compound  symmetry  case  functional  remark  weakest principal component of the scandium-45 hyperfine interaction [MHz]  middle-magnitude principal ⁴⁵Sc HFCC [MHz]  ⁴⁵Sc A-tensor principal component of largest magnitude [MHz]  ⁴⁵Sc hyperfine A$_{iso}$ (core-polarization term) [MHz]
cubic In$_{2}$O$_{3}$  -  Sc$_{In}$, charge +1, spin 1/2, on the In site with 6 O at a mean 2.19 Å, about C1 symmetry, nucleus: Sc with 6 O at 2.06 to 2.21 Å, part of the defect, 2.19 Å from the atom with the most spin  HSE06  transition-metal guests' couplings missed their lab check  -15.8  -16.7  -17.8  1.56
diamond cubic Si  Fd-3m  Sc on Si's site, charge 0, spin 1/2, about Cs symmetry, nucleus: Sc with 4 Si at 2.61 to 2.67 Å, part of the defect, 2.67 Å from the atom with the most spin  HSE06  transition-metal guests' couplings missed their lab check; sensitive to the k-mesh; rough, as it's sensitive to the k-mesh  11.2  13.3  85.5  -20.9